{"compound": "bare (1̄11) surface of monoclinic HfO₂", "system": "surface Hf atom (bonded to 6 O, and to N of the adsorbate; 1.4 Å below the adsorbate-free surface's top heavy atom) beside intact adsorbed trisilylamine, coverage 0.76 per nm²", "method": "r²SCAN+rVV10", "remark": "at best metastable, as a reacted form is lower", "d_min(Hf–O) [Å]": 2.07, "longest Hf–O bond length [Å]": 2.19, "substrate–adsorbate bond distance d(Hf–N) [Å]": 2.43}